[LAK on r2SCAN geometries] InGaZnO₄ (amorphous, quench rate = 270 K/ps), Ga atom (bonded to 5 O; 3.56 Å from the defect) at an O vacancy holding one H (charge +1; as H on metal; the missing O was bonded to 2 In and 2 Zn; nearest metals Zn at 1.7 Å, Zn at 2.0 Å, In at 2.1 Å, In at 3.0 Å and In at 3.5 Å) (remark: such values missed their lab check; a learned potential made the glass): ⁷¹Ga quadrupolar coupling constant C_Q = 22.7 MHz
[HSE06 on r2SCAN geometries] amorphous Ga₂O₃, Ga atom (bonded to 4 O at 1.81 to 1.86 Å) (the higher in coupling of 2 such), pristine, quenched model 4 (remark: such values missed their lab check; a learned potential made the glass): ⁷¹Ga quadrupolar coupling constant C_Q = 9.9 MHz
[LAK on r2SCAN geometries] amorphous In-Ga-Zn oxide (In:Ga:Zn = 1:1:4), Ga atom (bonded to 4 O at 1.79 to 1.91 Å), defect-free, quenched sample 4 (remark: such values missed their lab check; a learned potential made the glass): ⁷¹Ga quadrupolar coupling constant C_Q = 18.8 MHz
[r2SCAN with semicore states] amorphous In-Ga-Zn oxide (In:Ga:Zn = 1:3:2), Ga atom (bonded to 5 O at 1.85 to 2.19 Å), defect-free, quenched sample 1 (remark: such values missed their lab check; a learned potential made the glass): ⁷¹Ga quadrupolar coupling constant C_Q = -16.0 MHz
[HSE06 on r2SCAN geometries] amorphous In-Ga-Zn-O (In:Ga:Zn = 1:4:1), Ga atom (neighbours O at 1.89, 1.94, 1.94 and 2.20 Å; H at 1.57 Å; nearest metal Ga at 2.86 Å; 1.57 Å from the defect) at an O vacancy holding two H (charge 0; as two H on metals; the missing O was bonded to 1 In and 2 Ga; nearest metals Ga at 2.1 Å, Ga at 2.4 Å, In at 2.5 Å, Ga at 2.9 Å and Ga at 3.3 Å) (remark: such values missed their lab check; a learned potential made the glass): ⁷¹Ga quadrupolar coupling constant C_Q = 25.0 MHz, quadrupolar asymmetry = 0.28
[HSE06 on r2SCAN geometries] In-Ga-O in the amorphous phase (In:Ga at. ratio 1:2), Ga atom (bonded to 5 O; 3.54 Å from the defect) at an O vacancy (charge +2; the missing O was bonded to 1 In and 2 Ga; nearest metals In at 1.9 Å, Ga at 2.0 Å, Ga at 2.1 Å, In at 3.3 Å and In at 3.4 Å) (remark: such values missed their lab check; a learned potential made the glass; includes a lasting rearrangement of the glass; the sign means little, as η is near 1): ⁷¹Ga quadrupolar coupling constant C_Q = -28.1 MHz
[LAK on r2SCAN geometries] In-Ga-O in the amorphous phase (In:Ga at. ratio 1:5), Ga atom (bonded to 5 O; to 4 O without the defect; 3.09 Å from the defect) at an O vacancy holding one H (charge -1; as H on metal; the missing O was bonded to 3 Ga; nearest metals Ga at 2.1 Å, Ga at 2.2 Å, Ga at 2.3 Å, Ga at 3.1 Å and Ga at 3.7 Å) (remark: such values missed their lab check; a learned potential made the glass; metals trap two of the electrons, and in HSE06 such forms are almost never as stable as charge +1; includes a lasting rearrangement of the glass): ⁷¹Ga quadrupolar coupling constant C_Q = 9.5 MHz
[HSE06 on r2SCAN geometries] In-Ga-O in the amorphous phase (In:Ga at. ratio 1:1), Ga atom (bonded to 4 O; 2.98 Å from the defect) at interstitial H (charge +1; as a hydroxyl; nearest metals Ga at 2.4 Å, In at 2.7 Å, Ga at 3.0 Å, Ga at 3.0 Å and In at 3.1 Å) (remark: such values missed their lab check; a learned potential made the glass): ⁷¹Ga quadrupolar coupling constant C_Q = 23.6 MHz
[r²SCAN] amorphous In-Ga-Zn-O (In:Ga:Zn = 2:1:1), Ga atom (bonded to 5 O; to 4 O without the defect; 3.90 Å from the defect) at an O vacancy (charge 0; the missing O was bonded to 2 In and 1 Ga; nearest metals Ga at 1.6 Å, In at 1.7 Å, In at 2.2 Å, Zn at 3.8 Å and In at 3.9 Å) (remark: such values missed their lab check; a learned potential made the glass): ⁷¹Ga quadrupolar coupling constant C_Q = 25.9 MHz, quadrupolar asymmetry = 0.74
[LAK on r2SCAN geometries] amorphous In-Ga-Zn oxide (In:Ga:Zn = 2:2:1), Ga atom (bonded to 4 O at 1.83 to 1.92 Å), defect-free, quenched sample 7 (remark: such values missed their lab check; a learned potential made the glass): ⁷¹Ga quadrupolar coupling constant C_Q = 25.7 MHz
[r²SCAN] Ga-Zn-O in the amorphous phase (Ga:Zn at. ratio 2:1), Ga atom (bonded to 4 O; 3.68 Å from the defect) at interstitial H (charge -1; as a hydroxyl; nearest metals Zn at 2.6 Å, Zn at 2.6 Å, Zn at 2.6 Å, Zn at 2.7 Å and Zn at 2.7 Å) (remark: such values missed their lab check; a learned potential made the glass; metals trap two of the electrons, and in HSE06 such forms are almost never as stable as charge +1; includes a lasting rearrangement of the glass): ⁷¹Ga quadrupolar coupling constant C_Q = 12.3 MHz, quadrupolar asymmetry = 0.25
[r2SCAN with semicore states] amorphous In-Ga-Zn-O (In:Ga:Zn = 3:1:2), Ga atom (bonded to 4 O at 1.80 to 1.88 Å), pristine, quenched model 3 (remark: such values missed their lab check; a learned potential made the glass): ⁷¹Ga quadrupolar coupling constant C_Q = 11.3 MHz